| Crystal | Symmetry | Theory | Result |
|---|---|---|---|
| monoclinic O$_{6}$OsSr$_{2}$Y | P2$_{1}$/c | HSE06, on the structure from r2SCAN | high-frequency dielectric constant ε$_{∞}$ 4.46 |
| triclinic MgO$_{7}$S$_{2}$ | P$\bar{1}$ | HSE06 | high-frequency dielectric constant ε$_{∞}$ 2.16; frequency of the softest optical mode at the Brillouin-zone center 62 cm-1; maximum zone-center phonon frequency with LO-TO splitting 1409 cm-1 |
| ZnAl2GeN4 | I-42m | r2SCANh | high-frequency dielectric constant ε$_{∞}$ 4.66; frequency of the softest optical mode at the Brillouin-zone center 198 cm-1; maximum zone-center phonon frequency with LO-TO splitting 874 cm-1 |
| orthorhombic BFMg$_{2}$O$_{3}$ | Pnma | PBEsol | high-frequency dielectric constant ε$_{∞}$ 2.69; frequency of the softest optical mode at the Brillouin-zone center 96 cm-1; maximum zone-center phonon frequency with LO-TO splitting 1437 cm-1 |
| orthorhombic GaO$_{6}$Y$_{3}$ | Cmc2$_{1}$ | r2SCAN | high-frequency dielectric constant ε$_{∞}$ 3.84; frequency of the softest optical mode at the Brillouin-zone center 93 cm-1; maximum zone-center phonon frequency with LO-TO splitting 693 cm-1 |
| HgTeO4 | P2/c | HSEsol | high-frequency dielectric constant ε$_{∞}$ 3.86; frequency of the softest optical mode at the Brillouin-zone center 52 cm-1; maximum zone-center phonon frequency with LO-TO splitting 847 cm-1 |
| orthorhombic O$_{16}$Sn$_{7}$Ti | Immm | HSE06 | high-frequency dielectric constant ε$_{∞}$ 4.10; frequency of the softest optical mode at the Brillouin-zone center 100 cm-1; maximum zone-center phonon frequency with LO-TO splitting 783 cm-1 |
| trigonal O$_{14}$P$_{2}$Pb$_{3}$WZn$_{3}$ | P321 | r2SCANh | high-frequency dielectric constant ε$_{∞}$ 3.84; frequency of the softest optical mode at the Brillouin-zone center 30 cm-1; maximum zone-center phonon frequency with LO-TO splitting 1126 cm-1 |
| La3InTe6 | P21/m | r2SCAN | high-frequency dielectric constant ε$_{∞}$ 11.15 |
| tetragonal Hg$_{2}$P$_{4}$SiSn | I$\bar{4}$ | r2SCANh | high-frequency dielectric constant ε$_{∞}$ 11.84; frequency of the softest optical mode at the Brillouin-zone center 41 cm-1; maximum zone-center phonon frequency with LO-TO splitting 474 cm-1 |
| tetragonal CdTe$_{2}$Zn | I$\bar{4}$2d | r2SCANh | high-frequency dielectric constant ε$_{∞}$ 7.25; frequency of the softest optical mode at the Brillouin-zone center 44 cm-1; maximum zone-center phonon frequency with LO-TO splitting 194 cm-1 |
| layered perovskite Nb$_{2}$O$_{7}$Sr$_{2}$ | Cmc2$_{1}$ | HSE06 | high-frequency dielectric constant ε$_{∞}$ 4.07; frequency of the softest optical mode at the Brillouin-zone center 49 cm-1; maximum zone-center phonon frequency with LO-TO splitting 889 cm-1 |